With r2SCAN+rVV10, we obtain for a shorted capacitor of tetragonal (P4mm) PbZr0.5Ti0.5O3 (001) between Pd(001) electrodes (17 cation planes thick, ending in (Zr,Ti)O2, ordered alloy, fcc Pd strained to fit the film, abrupt single-domain model, at the interface that the polarization points toward) (remark: not checked against measurements) an areal density of contacts from the film's O to the electrode's Pd of 12.6 per nm², a shortest length of contacts from the film's O to the electrode's Pd of 2.38 Å, a mean length of contacts from the film's O to the electrode's Pd of 2.38 Å, an areal density of contacts from the film's Zr to the electrode's Pd of 12.6 per nm², a shortest length of contacts from the film's Zr to the electrode's Pd of 2.84 Å and a mean length of contacts from the film's Zr to the electrode's Pd of 2.84 Å.